{"formula": "NbNi2Al", "sg": "P63/mmc", "xc": "DFT (r2SCAN)", "cell length a [Å]": 4.018, "lattice parameter c [Å]": 7.669, "density [g/cm^3]": 7.348, "mean distance to the closest neighbouring atom [Å]": 2.451, "minimum atomic pair distance r_min [Å]": 2.411}
{"formula": "GaAl5Sb6", "sg": "#25", "case": "neutral Al on the Ga site (Al_Ga), 48-atom supercell, elemental reference states", "xc": "DFT (r2SCAN)", "formation energy E_f [eV]": -0.09}
{"formula": "TiMo2Ga2(1 0 0) surface", "sg": "#127", "case": "6.7 Å slab", "xc": "hybrid DFT (HSE06)", "WF [eV]": 4.18}
{"formula": "face-centered cubic Ir", "case": "substitutional Mo impurity (Mo_Ir), 1 in every 27 substituted", "xc": "DFT (r2SCAN)", "DOS near EF (about ±0.4 eV) [states/eV per atom]": 0.781}
{"formula": "TiTaN", "sg": "#156", "case": "O atom occupying a N lattice site (O_N), 1 in every 9 substituted", "xc": "DFT (r2SCAN)", "cell length a [Å]": 3.026, "lattice parameter c [Å]": 4.839, "average nearest-neighbor distance at the 6-coordinate dopant site [Å]": 2.173, "per-atom volume change ΔV/V0 [%]": -0.001}
{"formula": "ScGeSb3Te7", "sg": "#156", "case": "Br atom occupying a Te lattice site (Br_Te) (site 6 of 7), 1 in every 28 substituted", "xc": "r2SCAN+rVV10", "substitution energy [eV]": -0.20}
{"formula": "HfV2MoO6", "sg": "#146", "case": "Ti atom occupying a vanadium lattice site (Ti_V) (site 1 of 2), 1 in every 8 substituted", "xc": "DFT (r2SCAN)", "remark": "doubtful", "net spin magnetic moment per cell [μ_B]": 7, "maximum local spin moment [μ_B]": 2.291}
{"formula": "Li3TaO4", "sg": "#13", "case": "Mg atom occupying a Li lattice site (Mg_Li) (site 3 of 3), 1 in every 12 substituted", "xc": "DFT (r2SCAN)", "substitution energy [eV]": 1.25}
{"formula": "MgZnSSe(11-20) surface", "sg": "#160", "case": "8.0 Å slab", "xc": "DFT-PBEsol", "surface energy σ [J m-2]": 0.52}
{"formula": "RaB2SnO6", "sg": "#148", "case": "N atom occupying an O lattice site (N_O), 1 in every 18 substituted", "xc": "r2SCAN+D3(BJ)", "net spin magnetic moment per cell [μ_B]": 1, "maximum local spin moment [μ_B]": 0.509}
{"formula": "La2PdGe2(0 1 0) surface", "sg": "#12", "case": "4.4 Å slab", "xc": "DFT (r2SCAN)", "DOS near EF (about ±0.2 eV) [states/eV per atom]": 0.526}
{"formula": "Sc2SbTe", "sg": "P4/mmm", "xc": "PET-OMAD-S (machine-learned potential)", "remark": "without LO-TO splitting", "ω_max(Γ) [cm^-1]": 230}
{"formula": "CaPtGeSi2(1 0 0) surface", "sg": "#107", "case": "6.4 Å slab", "xc": "r2SCAN+SOC", "WF [eV]": 4.22}
{"formula": "InNbO4", "sg": "P2/c", "xc": "hybrid DFT (HSE06)", "theoretical direct gap Eg,dir [eV]": 4.887}
{"formula": "AuCrTe2(10-10) surface", "sg": "#166", "case": "4.6 Å slab", "xc": "PBEsol+DMFT", "maximum dynamically screened moment of a d shell in the paramagnetic state [μ_B]": 4.558, "largest instantaneous d-shell magnetic moment [μ_B]": 4.612}
{"formula": "Tl2O6BrCl", "sg": "#160", "xc": "DFT (r2SCAN)", "enthalpy of mixing ΔH_mix from the R3m end members TlO3Cl and TlO3Br [meV atom⁻¹]": 3.852, "maximum phonon frequency at Γ (simulation cell) [cm^-1]": 926.4}
{"formula": "AgCuGa", "sg": "P-6m2", "xc": "DFT-PBEsol", "DOS near EF (about ±0.4 eV) [states/eV per atom]": 0.286}
{"formula": "Au5Cu2", "sg": "#15", "xc": "PET-OMAD-S (machine-learned potential)", "formation energy per atom [eV/atom]": -0.01}
{"formula": "In3Al2N5", "sg": "#119", "case": "neutral N monovacancy (V_N) (site 2 of 3), 50-atom supercell, elemental reference states", "xc": "hybrid DFT (HSE06)", "remark": "doubtful: it includes the strain energy of another functional's geometry", "formation energy E_f [eV]": 2.99}
{"formula": "TiCr6P4", "sg": "#187", "xc": "PBEsol+DMFT", "maximum dynamically screened moment of a d shell in the paramagnetic state [μ_B]": 0.638, "largest instantaneous d-shell magnetic moment [μ_B]": 2.043}
{"formula": "Zr2TiPt2NiGe3", "sg": "Imm2", "xc": "MACE-MPA-0 (machine-learned potential)", "bulk modulus K [GPa]": 155}
{"formula": "Zn2CdHg4STe6", "sg": "#8", "xc": "DFT-PBEsol", "volume per atom [Å3/atom]": 30.8}
{"formula": "Ca3ZnIn4N4", "sg": "#107", "xc": "PET-OMAD-S (machine-learned potential)", "volume per atom [Å3/atom]": 17.3}
{"formula": "NaLi4NBr2(11-20) surface", "sg": "#166", "case": "5.7 Å slab", "xc": "MGGAC", "theoretical direct gap Eg,dir [eV]": 2.514}
{"formula": "SrPd2Al", "sg": "#59", "xc": "PET-MAD-S 1.6 (machine-learned potential)", "remark": "without LO-TO splitting", "ω_max(Γ) [cm^-1]": 303}
{"formula": "Hf3Se", "sg": "Cmcm", "case": "(110) surface, 10.1 Å film", "xc": "HISS", "DOS near EF (about ±0.2 eV) [states/eV per atom]": 0.613}
{"formula": "Mg3Zn4S7", "sg": "Cm", "case": "neutral Mg vacancy (site 1 of 3), 42-atom cell, from the pure elements", "xc": "mBEEF", "remark": "doubtful: it includes the strain energy of another functional's geometry", "formation energy E_f [eV]": 6.32}
{"formula": "Ti3Mo2Zn", "sg": "#123", "xc": "DFT-PBEsol", "formation energy per atom [eV/atom]": -0.15}
{"formula": "MgCd2SSe2(1 0 0) surface", "sg": "#44", "case": "12.6 Å slab", "xc": "DFT-PBEsol", "surface energy σ [J m-2]": 0.42}
{"formula": "Sc3S2", "sg": "R-3m", "xc": "DFT (r2SCAN)", "DOS near EF (about ±0.4 eV) [states/eV per atom]": 0.756}
{"formula": "MgCd2Hg2Te5", "sg": "#22", "case": "Sb atom occupying a Te lattice site (Sb_Te) (next to 4 Hg), 1 in every 15 substituted", "xc": "hybrid DFT (HSE06)", "substitution energy [eV]": 1.40}
{"formula": "SrIr2Ge2(1 0 0) surface", "sg": "#139", "case": "8.4 Å slab", "xc": "hybrid DFT (HSE06)", "DOS near EF (about ±0.2 eV) [states/eV per atom]": 0.255}